Calculated properties

With r²SCAN+rVV10, we obtain for Bi substituting for S (site 3 of 3) in Y3MnAlS7 (P63) (1 in 14) (remark: not the ground state) a net spin moment of the cell of 9 μB and a largest spin moment on one atom of 4.221 μB.